Simulation summary

## a-SiO₂ with a surface OH coverage of 4.1 per nm², reaction [CHO2]* + Ru(tmm)(CO)3 → [CHO2]Ru(tmm)(CO)2* + CO (Ru(tmm)(CO)3 = tricarbonyl(trimethylenemethane)ruthenium) at a full inhibitor layer of HCOOH (bound by HCOOH + OH* → CHO2* + H2O; 4.1 per nm²), 1.45 nm² supercell
r2SCAN+rVV10 results
remark: not checked against measurements; an unconfirmed saddle; one patch of a glass that a learned potential made; the slab has a lower form
transition-state energy (relative to the separated reactants): 1.41 eV
activation barrier (from the adsorbed state): 1.95 eV

## bare Ru(0001), reaction [C4H10O3P]H* + MoO2Cl2 → [C4H10O3P]MoOCl2(OH)* at a full inhibitor layer of butylphosphonic acid (bound by BuPO3H2 → PC4H10O3* + ½ H2; 5.7 per nm²), 1.57 nm² cell
r2SCAN+rVV10 results
remark: an inhibitor lifts off the surface, over an unknown barrier; an unconfirmed saddle; its electronic state is in doubt; the reference layer relaxed to a lower form
reacting H-O distance at the transition state (shorter of two): 1.17 Å
reacting H-O distance at the transition state (longer of two): 1.24 Å
reacting Mo-O distance at the transition state: 2.16 Å

## CoH(PF₂)(PF₃)₂(ads) → Co(PF₂)(PF₃)₂(ads) + H(ads) on CoAl(110) with mixed Al/Co termination
r2SCAN+rVV10//rev-vdW-DF2 results
remark: the same calculation in rev-vdW-DF2 missed its lab check; the program warned about an electronic state; the slab's lower magnetic state isn't used
activation barrier from the adsorbed reactant: 0.15 eV

## the reaction Si2H6* → 2 SiH3* on Ni/Si-terminated NiSi(111) precovered with 2.6 Si per nm², 1.16 nm² cell
rev-vdW-DF2 results
Si-Si distance in the transition state (breaking bond): 2.62 Å
magnitude of the transition state's imaginary frequency (rigid slab): 46 cm-1
net Bader charge on the adsorbate in the transition state: 0.00 e
zero-point correction to the forward barrier: -0.02 eV

## adsorbed RuCl₂(CO)₃ on Al-terminated RuAl(100)
detailed balance with unit sticking on RPBE//rev-vdW-DF2 results
remark: the same calculation in rev-vdW-DF2 missed its lab check on binding energies; some starts fell apart, so it may be short-lived
log10 of the desorption rate constant in s⁻¹ (200 °C): -15.8
log10 of the desorption rate constant in s⁻¹ (300 °C): -10.0
log10 of the desorption rate constant in s⁻¹ (400 °C): -5.9

## β-Si3N4(0001) with 6.0 NH2 and 6.0 NH per nm², reaction Hf-N-H* + Si2Cl6 → Hf-N-Si(SiCl3)Cl2* + HCl (next cycle's ligand exchange; following N-H* + HfCl4 → N-HfCl3* + HCl and then N-HfCl3* + NH3 → N-HfCl2(NH2)* + HCl and then N-HfCl2(NH2)* + NH3 → N-HfCl(NH2)2* + HCl and then N-HfCl(NH2)2* + NH3 → N-Hf(NH2)3* + HCl; the grafted Hf is bonded to one N and two NH2 of the surface; SiCl3 = trichlorosilyl), 1.50 nm² cell
r2SCAN+rVV10 results
remark: not checked against measurements
adsorption energy before reaction (negative if bound): -1.80 eV
reaction energy (from the separated reactants to the separated products): -0.58 eV
reaction energy (from the separated reactants to the separated products, at the best site found): -1.23 eV

## gaseous GaMe(OH2), name: aqua(methyl)gallium
B2GP-PLYP-D3(BJ)//ωB97X-D3(BJ) results
remark: not checked against measurements; more diffuse functions might bind the anion more; the ion is at best metastable
anion vertical detachment energy (the anion is in loosely held pieces): 0.23 eV

## gaseous InCl2(OSiH3), name: dichloro(siloxo)indium
B2GP-PLYP-D3(BJ)//ωB97X-D3(BJ) results
remark: not checked against measurements
vertical ionization energy: 11.27 eV
vertical electron affinity: 1.10 eV
adiabatic electron affinity: 2.37 eV
anion vertical detachment energy: 3.50 eV

## GaN(0001) with NH₂ (θ = 3/4) and NH₃ (θ = 1/4) coadsorbed on separate top-layer Ga atoms, surface N atom (bonded to 2 H and Ga; accepting 2 H bonds from N, donating 2 H bonds to N; level with the surface's top heavy atom; one of 9 alike)
PBEsol ΔSCF on r2SCAN+rVV10 geometries results
remark: its lab check passed, but had no case like this; the slab has an unscreened polarization field; the slab's own field lowers the top's lines by roughly 0.2 eV against the substrate's
core-level N 1s binding-energy shift (relative to the substrate's own line): 0.76 eV

## amorphous multicomponent oxide with In, Ga and Zn cations in a mole ratio of 1:1:2, O atom (bonded to 1 Ga and 2 Zn; 3.94 Å from the defect) at an O vacancy holding one H (charge +1; as H on metal; the missing O was bonded to 2 In and 2 Zn; nearest metals Zn at 1.8 Å, In at 2.1 Å, In at 2.3 Å, Zn at 2.5 Å and In at 3.1 Å)
r²SCAN results
remark: not checked against measurements; a learned potential made the glass; without the cell's charged background, about 0.2 eV higher per unit of positive charge; with the core hole its sign may differ
initial-state O 1s binding-energy shift (relative to its element's mean in the defect-free film): -0.55 eV
initial-state O 1s binding-energy shift (relative to the same atom without the defect): -0.04 eV

## amorphous multicomponent oxide with In, Ga and Zn cations in a mole ratio of 4:1:1, In atom (neighbours O at 2.13, 2.14, 2.16 and 2.17 Å; H at 1.84 Å; nearest metal In at 3.17 Å; 1.84 Å from the defect) at an O vacancy holding two H (charge 0; as two H on metals; the missing O was bonded to 4 In; nearest metals In at 2.2 Å, In at 2.2 Å, In at 2.2 Å, In at 2.3 Å and In at 3.7 Å)
LAK on r2SCAN geometries results
remark: such values missed their lab check, which had only other elements; a learned potential made the glass; includes a lasting rearrangement of the glass
quadrupole coupling C_Q of ¹¹⁵In: 256 MHz
field-gradient asymmetry η: 0.56

## adsorbate-free Mo(110), Cl atom (bonded to 3 Mo of the surface; one of 3 alike) of reacted SiHCl3 (split into SiH (on Mo) and 3 × Cl (on Mo)), surface concentration Γ = 0.89 nm⁻²
RPBE ΔSCF on r2SCAN+rVV10 geometries results
remark: its lab check passed, but had no case like this; other products may be lower
core-level Cl 2p3/2 binding energy (from the Fermi level, calibrated to one measured line): 199.44 eV

## gas-phase dissociative electron attachment e⁻ + GeCl2(NMe2)2 → GeCl2(NMe2)⁻ + NMe2
ωB97M-V//ωB97X-D3(BJ) results
remark: not checked against measurements
thermochemical threshold energy at 0 K: -0.10 eV

## C₂H₄N₃⁺ = C₂H₃N₃ + H⁺ in aqueous solution, ligand, in any protonation state: 1,2,4-triazole
ωB97M-V/SMD//B3LYP-D4 with 12 explicit outer waters results
remark: the method's mean absolute error on like measurements is 1.1 log units
pKa at 25 °C: 2.8
standard Gibbs energy of reaction at 25 °C: 15.8 kJ/mol

## low-density amorphous structure of InGaZnO₄ at 4.75 grams per cubic centimetre, O atom (bonded to 1 In and 2 Zn at 1.88 to 2.01 Å), sample 8, generated by quenching, no defect introduced
r²SCAN results
remark: such values missed their lab check; a learned potential made the glass
quadrupole coupling C_Q of ¹⁷O: 5.00 MHz
field-gradient asymmetry η: 0.68

## unsupported 6-cation-layer (001) slab cleaved from ferroelectric o-HfO₂ (Pca21), polar c axis, 4 H₂O adsorbed on each surface per 26 Å² cell, surfaces labeled by the as-cut polarization
r2SCAN+rVV10 results
remark: this method missed its lab check; the film left that phase as it relaxed, and what it became depends on the search; rough, as the bare film leaves this phase
energy change from the bare film (per H2O taken up, negative if favorable): -1.197 eV

## the gas-phase dissociative ionization e⁻ + B(GeH3)Cl2 → B(GeH3)Cl⁺ + Cl + 2 e⁻
B2GP-PLYP-D3(BJ)//ωB97X-D3(BJ) results
remark: not checked against measurements
thermochemical threshold energy at 0 K: 11.81 eV

## Ru(CH3NC(CH3)NCH2) adsorbed on Ru/Si-terminated CsCl-type RuSi(110)
RPBE//rev-vdW-DF2 results
remark: the same calculation in rev-vdW-DF2 missed its lab check
formation energy (against Ru(s), CH4(g), NH3(g) and H2(g)): 6.97 eV

## O vacancy with added N near the interface of orthorhombic Hf0.5Zr0.5O2(100) on amorphous SiO2, located 0.3 Å inside the orthorhombic Hf₀.₅Zr₀.₅O₂ layer from interface 1
HSE results
remark: one site in one model
net spin moment (charge state -1): 0.00 μB
length of the N atom's shortest bond, to Si (charge state -1): 1.629 Å
intrinsic atomic orbital (IAO) charge of the N atom (charge state -1): -1.01 e

## MgO(100) (clean surface), etch step *OH + *OH → *O + H2O(g) (H2O forming from OH and a neighbouring OH; once the site has reacted with 2 HCl), 1.41 nm² surface cell
rev-vdW-DF2//r2SCAN+rVV10 results
remark: not checked against measurements; a higher saddle may lie on the way; the initial surface may have a lower form; the saddle covers only a later part of the step
activation barrier: 2.02 eV

## gas-phase reaction [ZrH4]2 → 2 ZrH4
r2SCAN-D4//PBE0-D3(BJ) results
remark: not checked against measurements
dissociation enthalpy at 298 K: 188.7 kJ/mol

## gas-phase reaction SnH2(OH2) → SnH2 + H2O
ωB97M-V//PBE0-D3(BJ) results
remark: not checked against measurements
bond dissociation enthalpy at 298 K: 49.8 kJ/mol
Gibbs energy of reaction at 298 K and 1 bar: 16 kJ/mol
Gibbs energy of reaction at 500 K and 1 bar: -8 kJ/mol
Gibbs energy of reaction at 700 K and 1 bar: -31 kJ/mol

## an isolated pair of neutral Ir and Hg atoms, lowest electronic state found, positive if the Hg end is positive
scalar-relativistic r2SCAN results
dipole moment (1 Å apart): 0.39 D
dipole moment (1.1 Å apart): -0.82 D
dipole moment (1.2 Å apart): -1.17 D
dipole moment (1.3 Å apart): -1.15 D
dipole moment (1.4 Å apart): -0.35 D
dipole moment (1.5 Å apart): 0.28 D

## diamond cubic elemental silicon (Fd-3m), Sn-vacancy complex (V_Si–Sn_Si), charge -1, spin 1/2, about C2h symmetry, nucleus: Si with 4 Si at 2.35 to 2.36 Å, 3.89 Å from the atom with the most spin, mean of 4 alike
DD-PBE0 on HSE06 geometries results
remark: sensitive to the k-mesh
net spin on the atom (in its Voronoi cell): 0.016 electrons